1. CdHgS2 in R3m, No. 160, (11-20) surface, thickness t = 6.2 Å: HSE06@PBE calculated energy band gap 2.16 eV
2. smithsonite (ZnCO3): DFT-PBEsol mean electronic dielectric constant ε_∞ 3.486
3. Ni3Cu3Sb2 in P-4m2, No. 115, Bi_Sb defect (next to 8 Cu and 4 Ni), 1 of 8 replaced: DFT-PBEsol energy of substitution 1.01 eV
4. Hf4CN3 in Pm-3m, S substituting for N, 1 in 12: DFT-PBE N(E) within ~0.4 eV of E_F 0.281 states/eV per atom
5. Cd5SSe2Te2 in Cm, No. 8: PET-OMat-S (machine-learned potential) elastic Debye temperature θ_D 177.7 K
6. CaZnF4 in Cmmm, (010) surface, 7.1 Å film: DFT-PBEsol mean NN distance 2.055 Å, extent of the slab's atomic coordinates along the surface normal 6.342 Å, shortest interatomic contact 1.970 Å
7. Li2TaNbO6 in Amm2, No. 38: DFT-PBE length of lattice vector a 5.674 Å, b 6.634 Å, cell length c 7.631 Å
8. wurtzite InN in P63mc, (11-20) surface, 5.3 Å film: DFT-PBEsol ionization potential (IP) 5.28 eV